Calculated properties

crystal	case	functional	remark	result
surface reaction SiH3SiH2* → SiH3* + SiH2* on the Si termination of HfSi(210) indexed with b < c < a	-	rev-vdW-DF2	this method missed its lab check; an adsorbate has partly split	forward activation barrier from the adsorbed reactant 0.79 eV
gas-phase reaction Hf(N(CH3)2)3Cp + HOSiH2OSiH2OH → Hf(OSiH2OSiH2OH)(N(CH3)2)2Cp + HN(CH3)2	path: direct proton transfer from the second OH; second reactant: a molecular model of a pair of neighbouring silanols; surface modeled: silica	r²SCAN-D4//ωB97X-D3(BJ)	not checked against measurements	H(TS) − H(separated reactants) at 298 K on the singlet (S = 0) surface -57.2 kJ mol⁻¹